MoPd2NiGe2 (P-4m2) | LDA | density of electronic states g(E) within roughly 0.2 eV on either side of the Fermi level 1.055 states/eV per atom
SnSi5C6 (Cm, no. 8) | PBEsol | density 4.093 g/cm^3 | average nearest-neighbor distance 1.897 Å | a-axis lattice constant 16.45 Å | b 3.159 Å | c 5.482 Å | angle β between the conventional lattice vectors a and c 109.5 deg
beta-brass (CuZn) | PBEsol (remark: doubtful) | Fermi-surface average of vF 13.48 10⁵ m/s
CeYCo4Si4 (C2/m, no. 12) | LDA | minimum first-shell coordination distance d_min of Si 2.232 Å | maximum first-shell Si–neighbour separation r_max 2.492 Å
SiSe2 (P-3m1, no. 164) | r2SCAN+D3(BJ) | computed band gap Eg 0.73 eV [measured: SiSe2 (phase not stated): band gap 2.4 eV]
Mo3VS8 (Pmm2, no. 25), ε_biax = -0.5% in the (010) plane | r2SCAN | density of electronic states g(E) within roughly 0.4 eV on either side of the Fermi level 0.231 states/eV per atom
TaMoCo6 (P-6m2, no. 187) | EAM (force field) | volume per atom 12.1 Å³/atom
TiMo (Pm-3m) | r2SCAN | density of electronic states g(E) within roughly 0.2 eV on either side of the Fermi level 1.715 states/eV per atom | Fermi-surface average of vF 4.267 10⁵ m/s | energy difference ΔE with respect to the Pmm2 phase 71.54 meV per atom